DFT results

Task: estimate the r²SCAN result for an O atom (bonded to 2 In and 1 Ga; 3.87 Å from the defect) at an O vacancy holding one H (charge +1; as H on metal; the missing O was bonded to 2 In and 1 Ga; nearest metals Ga at 1.8 Å, In at 2.3 Å, In at 2.4 Å, Ga at 3.3 Å and Zn at 3.4 Å) in low-density amorphous InGaZnO4 (4.75 g/cm³) (remark: such values missed their lab check; a learned potential made the glass).
Answer: oxygen-17 quadrupolar coupling C_Q 5.02 MHz and ηQ 0.81